Computed values

monoclinic ZrO2 in P21/c, interstitial F next to interstitial H, charge -1, spin 1/2, about C1 symmetry, nucleus: Zr with 7 O at 2.08 to 2.27 Å, 3.24 Å from the atom with the most spin | DD-PBE0 on HSE06 geometries (remark: hardly checked against measurements for such a metal; this charge is never the stable one; the orbital term is left out, and may be large; the isotropic part lacks core polarization) | axial ⁹¹Zr hyperfine coupling b (A∥ = a + 2b) -5.49 MHz
HfZrO4 in Pc, F on O's site next to a vacancy of O, polar orthorhombic phase, Hf and Zr in alternate (001) planes, charge 0, spin 1/2, on the O site with 2 Hf and 1 Zr at a mean 2.11 Å and the O site with 2 Hf and 2 Zr at a mean 2.19 Å, about C1 symmetry, nucleus: Zr with 6 O at 2.07 to 2.25 Å, with the most spin | DD-PBE0 on HSE06 geometries (remark: hardly checked against measurements for such a metal; the orbital term is left out, and may be large; the isotropic part lacks core polarization) | axial ⁹¹Zr hyperfine coupling b (A∥ = a + 2b) -9.24 MHz
monoclinic hafnium oxide, Zr on the Hf site (Zr_Hf), charge -1, spin 1/2, about C1 symmetry, nucleus: Zr with 7 O at 2.11 to 2.30 Å, part of the defect and with the most spin | DD-PBE0 on HSE06 geometries (remark: hardly checked against measurements for such a metal; the orbital term is left out, and may be large; the isotropic part lacks core polarization) | axial ⁹¹Zr hyperfine coupling b (A∥ = a + 2b) -13.3 MHz
zircon-type ZrSiO4, missing Si atom (v_Si), charge -1, spin 1/2, about C1 symmetry, nucleus: Zr with 8 O at 2.10 to 2.28 Å, 3.1 Å from the atom with the most spin | HSE06 (remark: the state is in doubt; the isotropic part lacks core polarization) | axial ⁹¹Zr hyperfine coupling b (A∥ = a + 2b) -0.60 MHz
diamond cubic Si in Fd-3m, interstitial Zr, charge +1, spin 3/2, about Td symmetry, nucleus: Zr with 10 Si at 2.52 to 2.81 Å, part of the defect and with the most spin | DD-PBE0 on HSE06 geometries (remark: hardly checked against measurements for such a metal; the orbital term is left out, and may be large; the isotropic part lacks core polarization) | axial ⁹¹Zr hyperfine coupling b (A∥ = a + 2b) 0.00 MHz